Computed values

EAM (force field) run on Ni5Al3 in Cmmm, +2% biaxial strain in the (100) plane (remark: doubtful: it relaxed to a cell whose proportions differ from the given one's by over 8%; without LO-TO splitting) finished: highest zone-center phonon = 404 cm-1
DFT-PBEsol run on Ti3Nb3C4Si2 in P3m1 (remark: without LO-TO splitting) finished: highest zone-center phonon = 669 cm-1
DFT-PBEsol run on Pt3Ru3GeSi2 in P-62m, #189 (remark: without LO-TO splitting) finished: highest zone-center phonon = 444 cm-1
PET-OMat-S (machine-learned potential) run on TaNi6Sn in P4/mmm, #123, +2% biaxial (110) strain at constant perpendicular cell length (remark: without LO-TO splitting) finished: highest zone-center phonon = 227 cm-1
WC run on AlB2-type MgB2 in P6/mmm, #191, sheared by +3% between the [1-100] and [11-20] axes (remark: without LO-TO splitting) finished: highest zone-center phonon = 680 cm-1
DFT-r2SCAN run on Mg5S4Se in R3m (remark: without LO-TO splitting) finished: highest zone-center phonon = 410 cm-1
DFT-r2SCAN run on CaMg5Sb4 in P-3m1, #164 (remark: without LO-TO splitting) finished: highest zone-center phonon = 255 cm-1
DFT-HSE06 run on SrNiF6 in R-3m, at 8 GPa (remark: without LO-TO splitting) finished: highest zone-center phonon = 682 cm-1
r2SCAN+D3(BJ) run on Se4O9 in R-3, -3% biaxial strain in the (0001) plane (remark: without LO-TO splitting) finished: highest zone-center phonon = 802 cm-1
DFT-PBEsol run on LaScIn4 in P6/mmm (remark: without LO-TO splitting) finished: highest zone-center phonon = 175 cm-1
DFT-r2SCAN run on CoCuAg8 in Cmmm, #65, keeping the CoCuPt8 lattice (remark: without LO-TO splitting) finished: highest zone-center phonon = 247 cm-1
DFT-r2SCAN run on K2SeCl4 in I4/mmm, #139 (remark: without LO-TO splitting) finished: highest zone-center phonon = 262 cm-1